GaAl$_{2}$Li$_{3}$O$_{6}$ [C2/m], (010) slab, film thickness 12.8 Å / PBEsol / CBM depth below vacuum 2.56 eV
TiZr$_{3}$Se$_{8}$ [Pmm2], 2D sheet, thickness 1 layer / r2SCAN+D3(BJ) (remark: doubtful) / CBM depth below vacuum 5.49 eV